r2SCAN with semicore states run on a-InGaZnO4 (cooling rate 3 K/ps), Ga atom (bonded to 4 O at 1.84 to 1.93 Å) (the higher in coupling of 2 such), defect-free, melt-quenched sample 4 (remark: such values missed their lab check; a learned potential made the glass) finished: ⁷¹Ga C_Q = 14.6 MHz